First-principles data

Hf3Ir (I-42m, #121), compare: mixture
functional: LDA against the same mixture relaxed again
E(compound) − E(competing-phase mixture) in DFT-LDA: -9 meV per atom

calcium monohydride (R-3m, #166)
functional: rev-vdW-DF2
formation energy from the elements: -0.43 eV per atom

YAl3C3 (P63/mmc, #194)
functional: r2SCAN
ρ_calc: 3.91 g/cm^3
energy relative to the most stable decomposition products: -79 meV per atom
crystal binding energy relative to isolated atoms: 5.82 eV per atom

scheelite-type calcium wolframate (001)
functional: r2SCAN
remark: on (001), next to Ca, O and W
H2 dissociation barrier relative to the adsorbed molecule at the r2SCAN level: 1.55 eV
dissociative adsorption barrier of gas-phase H2 (r2SCAN): 1.443 eV
r2SCAN saddle-point energy for H2 dissociation: 1.44 eV

Zr4BN2 (Cmcm, #63)
functional: r²SCAN+rVV10
atomic volume: 14.2 Å^3/atom

Sc5GeAs2 (Pnma), no spin
functional: r²SCAN+rVV10
atomic volume: 19.9 Å^3/atom

Hf2TiN2 (R-3m, #166)
functional: r2SCAN
ρ_calc: 11.08 g/cm^3
energy relative to the most stable decomposition products: 76 meV per atom
crystal binding energy relative to isolated atoms: 6.96 eV per atom
DOS(E_F): 0.32 per eV per atom

Zn4Fe4Rh3SiO16 (P-1, #2)
functional: HSE06
atomic volume: 10.6 Å^3/atom

RbNa2Bi (Pmmn, #59), Cd_i center
functional: the study of a defect (r²SCAN+rVV10, against HSE06's band edges)
defect formation energy at mid-gap under the most favorable growth conditions: 0.28 eV
formation energy of the interstitial with the Fermi level at midgap, referenced to the pure element: 0.22 eV

BaLaTe4 (101) (Pmma, #51)
functional: r2SCAN
surface energy per unit area: 0.35 J/m2

TiPtAl (P63/mmc, #194)
functional: PBEsol
atomic volume: 15.0 Å^3/atom

BaSrHfSnO6 (F-43m, #216)
functional: HSE06
calculated band gap E_g: 5.91 eV